First-principles data

| Compound | System | Method | Remark | Log10 of the net rate per site in s⁻¹, ignoring competing reactions (150 °C) | Log10 of the net rate per site in s⁻¹, ignoring competing reactions (250 °C) | Log10 of the net rate per site in s⁻¹, ignoring competing reactions (350 °C) | Log10 of the net rate per site in s⁻¹, ignoring competing reactions (450 °C) |
|---|---|---|---|---|---|---|---|
| bare Ru(0001) slab | reaction Ru(dmbd)(CO)3 → C9H9O3Ru* + H* (by C-H scission; Ru(dmbd)(CO)3 = tricarbonyl(2,3-dimethylbutadiene)ruthenium), 1.01 nm² cell, gas at 10 Pa | transition-state theory on r²SCAN+rVV10 | this method missed its lab check on sticking probabilities; other bonds change too; with estimated vibrations | 4.2 | 4.1 | 4.1 | 4.1 |